Simulation summary

## PbGeO2 (space group Cmc21), cell parameters taken from SnGeO2
rev-vdW-DF2 results
remark: doubtful
harmonic mean of the directional hole effective masses: 1.416 m0

## Cs2HgTe2 (space group Pbam), cell parameters taken from Cs2HgSe2
r2SCAN meta-GGA results
remark: doubtful
harmonic mean of the directional hole effective masses: 1.362 m0

## ordered Sn0.2Si0.8C (space group Imm2), +1% (001) biaxial strain, out-of-plane dimension fixed
DFT-LDA results
harmonic mean of the directional hole effective masses: 0.596 m0

## Cs2LiBiBr6 (space group Fm-3m), uniaxially strained by -0.5% along [111]
GLLB-SC results
harmonic mean of the directional hole effective masses: 1.549 m0

## ordered InGa0.5Al0.5O3 (space group Cm)
DFT (PBE) results
harmonic mean of the directional hole effective masses: 3.402 m0

## ordered K0.5Li0.5O4I (space group R-3m), at 7.5 gigapascals
DFT (PBEsol) results
remark: doubtful
harmonic mean of the directional hole effective masses: 1.909 m0

## Sc3GaO6 (space group R3), biaxially strained by -1.5% in the (11-20) plane
r2SCAN meta-GGA results
remark: doubtful
harmonic mean of the directional hole effective masses: 1.380 m0

## PbCdTe2 (space group P3m1)
r²SCAN+rVV10 results
harmonic mean of the directional hole effective masses: 0.511 m0

## carbon dioxide (CO2) (space group C2/c)
DFT (PBEsol) results
remark: doubtful
harmonic mean of the directional hole effective masses: 1.873 m0

## W2MoO9 (space group Cmmm), ε = +1.5% along [010], all other strain components zero
DFT (PBE) results
remark: doubtful: the gap is so narrow that the bands may be inverted
harmonic mean of the directional hole effective masses: 1.918 m0

## Al3PAs2 (space group Cc)
DFT (PBEsol) results
harmonic mean of the directional hole effective masses: 0.273 m0
E − E(Imm2 ordering): -0.462 meV/atom

## ordered Ta0.75Nb0.25N (space group C2)
rev-vdW-DF2 results
harmonic mean of the directional hole effective masses: 0.178 m0